First-principles data

According to r2SCAN ΔSCF on r2SCAN+rVV10 geometries, an Al atom (in CH3Al; bonded to C, and to 2 O of the surface) of the adsorbed product of the step O-AlMe2* + H → O-AlMe* + CH4 (earlier: AlMe3 monomer binds at O-H and loses Me as CH4) on (101)-oriented α-cristobalite SiO2 with a single-silanol surface concentration of 4.9 × 10¹⁴ cm⁻² (areal coverage of 0.61 per square nanometer) (remark: its lab check passed, but had no case like this; its calibration, in a metal, may not carry over; the product may have lower forms) has a core-level Al 2p3/2 binding energy (from the vacuum level of the adsorbate-free surface, calibrated to one measured line) of 79.48 eV.